Simulation summary

Q: What does HISS give for N occupying the oxygen site in amorphous 1:1:4 In-Ga-Zn oxide (at E_F = E_CBM, against ½N2 and ½O2) (remark: a learned potential made the glass; not checked against measurements, and a related check on crystals missed; a single hole may be bound too weakly)?
A: The standard deviation over sites of the formation energy (charge 0) is 0.19 eV.

Task: estimate the r2SCAN result for an In atom (bonded to 5 O; 3.60 Å from the defect) at interstitial H (charge -1; as a hydroxyl; nearest metals In at 2.7 Å, In at 2.8 Å, In at 2.9 Å, In at 3.0 Å and In at 3.1 Å) in In2O3 in the amorphous phase (remark: not checked against measurements; a learned potential made the glass; it may ionize in a larger cell; metals trap two of the electrons, and in HSE06 such forms are almost never as stable as charge +1; without the cell's charged background, about 0.2 eV higher per unit of positive charge; with the core hole its sign may differ).
Answer: initial-state In 1s binding-energy shift (relative to its element's mean in the defect-free film) -0.02 eV and initial-state In 1s binding-energy shift (relative to the same atom without the defect) -0.01 eV

Task: estimate the rev-vdW-DF2 result for Al substituting for one Si atom at a depth of 0.5 Å in Si-terminated tetragonal MoSi2(112).
Answer: height of Al above the clean surface's top atoms -0.28 Å, displacement of Al from the lattice site 0.19 Å, distance from Al to the nearest Si 2.58 Å, distance from Al to the nearest Mo 2.69 Å, Bader charge of Al 1.28 e and largest displacement of a host atom 0.16 Å

Task: estimate the vdW-DF2 result for H2S on an otherwise clean Ta(110) surface (associative (non-dissociative) adsorption at 0.81 nm⁻²) (remark: the same calculation in r2SCAN+rVV10 missed its lab check; at best metastable, as a reacted form is lower in r2SCAN+rVV10).
Answer: adsorption energy (negative if bound) -0.60 eV

Task: estimate the transition-state theory on optB88-vdW//r2SCAN+rVV10 result for the reaction [C6H12S]H* + RuO4 → [C6H12S]ORuO2(OH)* at a full inhibitor layer of hexanethiol (bound by HexSH → C6H13S* + ½ H2; 6.1 per nm²) on clean (111) facet of Cu (at a gas pressure of 10 Pa, in a 1.48 nm² simulation cell) (remark: not checked against measurements; from a constrained structure, not a true saddle; the top may be a constrained point on the way into the layer; with estimated vibrations).
Answer: Arrhenius activation energy of the reaction from the adsorbed state (250 °C) 1.82 eV, log10 of the rate constant of the reaction from the adsorbed state in s⁻¹ (250 °C) -5.4 and log10 of the reaction probability per collision (250 °C) -14.4

Q: What does LC-ωPBE-D3(BJ)/SMD//B3LYP-D4 give for the aqueous cleavage of the Si-O bond of Si(NHSiH3)2(OH)-OSiH3 (a cluster model of silicon oxynitride) by HF (3 further explicit waters, etchant at 1 mol/L, associative path) (remark: this method missed its lab check)?
A: The Gibbs energy barrier at 25 °C (largest rise from the reactants or any minimum reached first) is 55.0 kJ/mol and the log10 of the Eyring rate per bond in s⁻¹ (25 °C, 1 mol/L of etchant) is 3.2.

Q: What does HSE06-D3(BJ)//r2SCAN+rVV10 give for the reaction Cl* + H* → HCl(g) (recombinative desorption) at two neighbouring rebonded atoms at a step's foot (Ge-Cl and Ge-H) on otherwise Cl-covered Si(001)-2×1 with rebonded SB steps (4.73 nm² cell) (remark: r2SCAN+rVV10 missed its lab check on barriers; a state with two lone dangling bonds may have a lower, spin-polarized form; the saddle may be that of another motion)?
A: The activation barrier is 1.88 eV, the reverse barrier (from the adsorbed products) is 0.05 eV and the overall barrier (largest rise from any state to a later one, desorption included) is 2.32 eV.

Q: What does r2SCAN-D4//ωB97X-D3(BJ) give for the gas-phase dissociation Co(C2Me2)(CO)(NO) → Co(C2Me2)(CO) + NO (C2Me2: 2-butyne) (remark: not checked against measurements)?
A: The bond dissociation energy at 0 K is 2.70 eV.